PBEsol on r2SCAN geometries predicts that interstitial Zn in amorphous W$_{50}$Si$_{20}$N$_{30}$ (atom relaxed after insertion at the largest voids, unweighted mean over sites) (remark: the same calculation in r2SCAN missed its lab check; a learned potential made the glass; other atoms move most in some hops; some hops end in hardly any well; the glass settled further at some sites; single hops understate the barrier to diffusion) has a barrier of the easiest single hop of 1.56 eV and a solution energy at the easiest hop's saddle (against bulk Zn) of 2.10 eV.